compound	space group	case	functional	result
In4NPAs2	Pmm2	Sn substituting for In (next to 1 N), 1 in 16	r²SCAN	lattice parameter a 4.094 Å; unit-cell edge length b 8.224 Å; unit cell dimension c 5.737 Å; average nearest-neighbor distance at the doped site 2.137 Å; ΔV/V (per-atom volumes) 0.438 %
Ga3AlP2Sb2	No. 160	gallium-site germanium (site 1 of 3), 1 in 12	r²SCAN	lattice parameter a 4.132 Å; unit cell dimension c 40.19 Å; mean dopant-site bond length (CN = 4) 2.563 Å; ΔV/V (per-atom volumes) 0.753 %
V3SiC	No. 63	-	r²SCAN	lattice parameter a 3.046 Å; unit-cell edge length b 9.692 Å; unit cell dimension c 7.759 Å; ρ 5.594 g cm⁻³; mean distance to the closest neighbouring atom 2.105 Å; shortest nearest-neighbor distance 1.993 Å
LaSc2O4	No. 227	-	r²SCAN	lattice parameter a 9.287 Å